Computed values

Within transition-state theory on rev-vdW-DF2//r2SCAN+rVV10 (no better than guessing on published processes), the initial uptake of Mo(CO)6 after the inhibitor butanal (100 Pa; a layer with a one-molecule gap in each cell wherever it stays) on Mo(110) (bare) against a-Si3N4 terminated by NH2 at 4.3 per nm² and NH at 4.3 per nm² (10 Pa precursor partial pressure) (remark: this method missed its lab check on sticking probabilities; first steps on ideal surfaces, not a film's selectivity; one patch of a glass that a learned potential made; the slab has a lower form; this approach missed its lab check on selectivity) is found to have a log10 of the relative uptake rate on Mo(110) versus Si3N4 at 150 °C of -13.4, a log10 of the relative uptake rate on Mo(110) versus Si3N4 at 250 °C of -11.4 and a log10 of the relative uptake rate on Mo(110) versus Si3N4 at 350 °C of -10.1.